Calculated properties

Li on Ru's site in amorphous Ru70Ta30 (mean over sites) was studied in RPBE on r2SCAN geometries (remark: the same calculation in r2SCAN missed its lab check; a learned potential made the glass; only 2 sites gave a value; sites were chosen for an easy hop of the host's atom), where its Q − Q_self for the vacancy hop, with Ru as the self-diffusing atom (barrier difference less binding) equals -0.43 eV.

Within RPBE on r2SCAN geometries, Ge on Ru's site in amorphous Ru50Ti50 (mean over sites) (remark: the same calculation in r2SCAN missed its lab check; a learned potential made the glass; sites were chosen for an easy hop of the host's atom) is found to have a Q − Q_self for the vacancy hop, with Ru as the self-diffusing atom (barrier difference less binding) of -0.28 eV.

Within r²SCAN, amorphous Ru80P20 with one Ru atom replaced by Si (mean over sites) (remark: this method missed its lab check; a learned potential made the glass; sites were chosen for an easy hop of the host's atom) is found to have a Q − Q_self for the vacancy hop, with Ru as the self-diffusing atom (barrier difference less binding) of -0.45 eV.

amorphous Ru50Zr50 with one Ru atom replaced by Be (mean over sites) was studied in PBEsol on r2SCAN geometries (remark: the same calculation in r2SCAN missed its lab check; a learned potential made the glass; sites were chosen for an easy hop of the host's atom), where its Q − Q_self for the vacancy hop, with Ru as the self-diffusing atom (barrier difference less binding) equals 0.48 eV.

Within PBEsol on r2SCAN geometries, amorphous Ru50Ti50 with one Ru atom replaced by Na (mean over sites) (remark: the same calculation in r2SCAN missed its lab check; a learned potential made the glass; some hops end in hardly any well; only 1 site gave a value; sites were chosen for an easy hop of the host's atom) is found to have a Q − Q_self for the vacancy hop, with Ru as the self-diffusing atom (barrier difference less binding) of -0.76 eV.